Simulation summary

formula	system	theory	remark	attacked-Hf Bader charge [e]	partial charge (Bader) on the leaving O [e]
HfSiO4 in non-crystalline form	reaction Hf-O + CH3OH → Hf-OCH3 + H-O of one molecule with one Hf-O bond, in the pristine host without the molecule, for one 2.02 Å bond chosen as representative, with 6 O around the target Hf and 3 Hf around the leaving O, at 113° and 147° to the bond	r2SCAN+rVV10	a learned potential made the glass	2.65	-1.32